| formula | system | functional | remark | initial-state As 3d binding-energy shift from the perfect crystal (mean over 12 atoms 3.9 Å from the defect's centre) [eV] |
|---|---|---|---|---|
| zinc-blende GaAs | C_{As} defect, charge state -1 | r2SCAN | such values missed their lab check; one k-point can split like atoms by about 0.3 eV | -0.28 |